DFT results

1. tetragonal Zr2Fe: r2SCAN meta-GGA shear modulus 19 GPa, Young's modulus 54 GPa